Computed values

compound, space group, case, theory, calculated minimum direct band gap [eV]
Au4BrCl3, Amm2, -, PBEsol, 0.807
Cs2AuF, Cmcm, -, r2SCAN, 0.498
ScInN2, R-3m, "biaxial ε_∥ = +1.5%, (0001) plane", DD-r2SCANH, 2.615
Hg3ZnTe4, Amm2, at 2 gigapascals, HISS, 0.843
HP3-SiS2, -, "biaxial ε_∥ = -0.8%, (001) plane", LDA, 2.445
Mg2BeZnS4, R3m, -, HSE06, 4.066
Be2Si2P3Sb, C2, -, HSE06, 1.486
VF5, P4/n, -, HSE06+D3, 5.353